Calculated properties

B3PW91 predicts that KLuO2 (space group P63/mmc) (+2.25% shear strain between [1-100] and [11-20]) has a calculated band gap of 5.6 eV.
HSE06 hybrid DFT predicts that NTi₂Zn MAX phase (-1% (0001) biaxial strain) has a calculated band gap of 0.0 eV.
DD-RSH-CAM predicts that H₂LuO₂Y (space group No. 115) (same cell size and shape as LaYO₂H₂) has a calculated band gap of 5.6 eV.
HISS gives HfNb2 (space group Cmcm) (on the lattice of TiNb2) a calculated band gap of 0.0 eV.
DFT-LDA gives lithium lanthanum aluminum oxide (Li₂LaAlO₄) (space group No. 121) (+2.4% biaxial strain in (110), no Poisson relaxation) a calculated band gap of 4.6 eV.
HSE06 hybrid DFT predicts that hafnium zirconium carbide (Hf₃Zr₃C) (space group No. 1) has a calculated band gap of 0.0 eV.
HSE06 hybrid DFT predicts that W2Rh2CuAl3 (space group P4mm) (on the lattice of W2Ag2CuAl3) has a calculated band gap of 0.0 eV.
As measured, unstrained AlCu (C2/m) has a band gap of 0 eV (metallic, no gap). HSE06 hybrid DFT predicts that AlCu (space group Cmcm) (on the lattice of SnCu) has a calculated band gap of 0.0 eV.
HSE06 hybrid DFT predicts that tungsten titanium molybdenum selenide (W₂TiMoSe₈) (space group No. 25) ([010]–[100] shear strain: +2.25%) has a calculated band gap of 0.0 eV.
DD-RSH-CAM gives CdO₆PbTe (space group No. 149) a calculated band gap of 3.5 eV.
r2SCAN+rVV10 gives YZrF6 (space group Fm-3m) a calculated band gap of 0.0 eV.
HSE06 hybrid DFT predicts that strontium manganese palladium oxide (Sr₄MnPdO₆) (space group No. 12) (remark: doubtful) has a calculated band gap of 0.9 eV.
r2SCAN+rVV10 predicts that vanadium telluride (VTe₂) (space group No. 187) has a calculated band gap of 0.2 eV.
DD-r2SCANH predicts that Al₂GaP₂Sb (space group No. 119) (+1% (001) biaxial strain) has a calculated band gap of 1.7 eV.
CAM-B3LYP gives ClI₂Li₃ (space group No. 44) a calculated band gap of 7.9 eV.
evGW0@r2SCAN gives CuPt-ordered GaAlAs2 (space group R3m) a calculated band gap of 2.0 eV.
DFT (PBEsol) gives ScNi₄Ga intermetallic (space group No. 65) a calculated band gap of 0.0 eV.
DFT (PBEsol) gives CGe₂Si (space group No. 25) a calculated band gap of 0.0 eV.
MS-PBEl gives RhCu intermetallic (space group No. 221) a calculated band gap of 0.0 eV.
When unstrained InSe (hexagonal) is measured, the band gap is 1.32 eV (30 K). r2SCAN+rVV10 gives InSe (space group C2/m) (-4.5% uniaxial strain along [001]) a calculated band gap of 1.4 eV.
GLLB-SC gives CH3Cl (space group Cmc21) (at 3 GPa) a calculated band gap of 8.9 eV.
HSE06 hybrid DFT predicts that Br₂CsI (space group No. 166) has a calculated band gap of 3.0 eV.
As measured, unstrained GaInO3 (β-Ga2O3 type, C2/m) has a band gap of 3.3 eV (approximate). DFT-LDA gives hexagonal GaInO₃ (+0.8% (112̄0) biaxial strain) a calculated band gap of 1.4 eV.
HSE06 hybrid DFT gives Ta₃TiW₄ intermetallic (space group No. 65) a calculated band gap of 0.0 eV.